formula  space group  case  functional  result
cubic Mn1 Pd1 Pt1 Zn1  F-43m  under an applied pressure of 4 GPa  DFT (LDA)  net spin moment 1.0 μB per atom
triclinic Al2 In2 Li4 S5 Se3  P1  (100) plane strained biaxially by +1%  DFT-PBEsol  V/N 22 Å³ per atom